DFT results

r2SCAN+rVV10 shifted to the HSE06 gap gives monoclinic HI in No. 15 a static refractive index n(0) of 1.89, an ε$_{∞}$ of 3.56, a refractive index n (λ = 589 nm) of 1.94, a birefringence Δn at long wavelengths of 0.267, a birefringence (λ = 589 nm) of 0.304 and an Abbe number V$_{d}$ of 23.

r2SCAN shifted to the HSE06 gap gives orthorhombic Ca$_{3}$O$_{6}$Tl$_{2}$ in No. 55 a static refractive index n(0) of 2.18, an ε$_{∞}$ of 4.74, a refractive index n (λ = 589 nm) of 2.33, a birefringence Δn at long wavelengths of 0.070, a birefringence (λ = 589 nm) of 0.117 and an energy at which direct absorption first reaches 1 per micrometre of 2.47 eV.

r2SCAN shifted to the HSE06 gap gives tetragonal CaO$_{4}$S in No. 88 a static refractive index n(0) of 1.67, an ε$_{∞}$ of 2.80, a refractive index n (λ = 589 nm) of 1.69, a birefringence Δn at long wavelengths of 0.016, a birefringence (λ = 589 nm) of 0.016 and an Abbe number V$_{d}$ of 83. Experimentally, CaO4S (anhydrite) has a refractive index of 1.57 (at 589 nm, birefringent, single value). Experimentally, CaO4S (anhydrite, Cmcm) has an electronic permittivity of 2.5 (polycrystal, at optical frequencies) and a size of the birefringence of 0.045 (at 589 nm).

r2SCAN+rVV10 shifted to the HSE06 gap gives monoclinic C$_{8}$H$_{16}$Au$_{2}$N$_{8}$Zn in No. 12 a static refractive index n(0) of 1.86, an ε$_{∞}$ of 3.46, a refractive index n (λ = 589 nm) of 1.99, a birefringence Δn at long wavelengths of 0.184, a birefringence (λ = 589 nm) of 0.430 and an energy at which direct absorption first reaches 1 per micrometre of 2.71 eV.